Formula, Case, Functional, Remark, IAO atomic charge of silicon in the electronic ground state [e]
(110)Si/SiO2 structure, "Si atom (bonded to 3 Si at 2.31 to 2.33 Å; 0.0 Å from the defect's centre; 1.0 Å into the Si from the interface) at a Si dangling bond (backed by three Si, a centre of the Pb family) (charge +1; 1.0 Å into the Si from the interface) in a stack", hybrid DFT (HSE06), one small model of the interface, 0.15